DFT results

crystal & system & theory & remark & energy change on inserting one F atom into the solid from gaseous HF with evolution of ½ H2 gas (negative if energy is released) [eV] & energy relative to adsorbed F [eV] \\
\hline
subsurface interstitial F under the W(100) surface & 1.2 F atoms/nm², most stable site 2.15 to 4.3 Å deep & BEEF-vdW on rescaled rev-vdW-DF2 geometries & the same calculation in rev-vdW-DF2 missed its lab check on pure metals & 5.69 & 7.49 \\